We ran G0W0@r2SCAN, with spin-orbit coupling where it matters, averaged at 300 K, over all directions on AgGaO2 in Pna21 (start: r²SCAN, carriers: electrons) and found that its mean electron mass by G0W0 is 0.26 mₑ.

We ran G0W0@r2SCAN, with spin-orbit coupling where it matters, averaged at 300 K on ilmenite-type magnesium metagermanate (start: r²SCAN, carriers: electrons) and found that its mean electron mass by G0W0 is 0.35 mₑ.

When Zn5In2Te8 in No. 119 (start: r²SCAN, carriers: electrons) is calculated with G0W0@r2SCAN, with spin-orbit coupling where it matters, averaged at 300 K, over all directions, the mean electron mass by G0W0 is 0.19 mₑ.

When alpha-Ga2O3 in R-3c (start: r²SCAN, carriers: electrons) is calculated with G0W0@r2SCAN, with spin-orbit coupling where it matters, averaged at 300 K, over all directions, the mean electron mass by G0W0 is 0.25 mₑ.